| crystal | case | theory | remark | segregation energy relative to a substitutional site in bulk MoSi$_{2}$ (negative = favorable segregation) [eV] |
|---|---|---|---|---|
| W substituting for Si at the (211) twin boundary in C11b MoSi2 | substituting for Si 1.9 Å from the boundary plane, one solute atom per 0.85 nm² | r2SCAN | not checked against measurements | -1.27 |